{"compound": "HfPd7", "space_group": "Fm-3m", "system": "at 3 GPa", "method": "GFN1-xTB (tight binding)", "volume [Å³ per atom]": 16.4}
{"compound": "VW2Si6", "space_group": "Immm", "system": "at 12 GPa", "method": "rev-vdW-DF2", "volume [Å³ per atom]": 12.7}
{"compound": "BiSb2Te4", "space_group": "R-3m", "method": "rVV10", "volume [Å³ per atom]": 34.6}
{"compound": "VPb₂ScO₆", "space_group": "P4/mmm", "method": "PET-OMat-S (machine-learned potential)", "volume [Å³ per atom]": 13.0}
{"compound": "Rh5InAl4", "space_group": "P4/mmm", "method": "DFT-PBEsol", "volume [Å³ per atom]": 13.8}
{"compound": "IrBaGeO₆", "space_group": "P312", "method": "DFT (r2SCAN)", "volume [Å³ per atom]": 14.7}
{"compound": "NiB₄", "space_group": "R3̄m", "system": "+1.6% (0001) biaxial strain", "method": "PET-OMat-S (machine-learned potential)", "volume [Å³ per atom]": 7.5}
{"compound": "BiPtTlO₆", "space_group": "P312", "method": "DFT-PBEsol", "volume [Å³ per atom]": 13.2}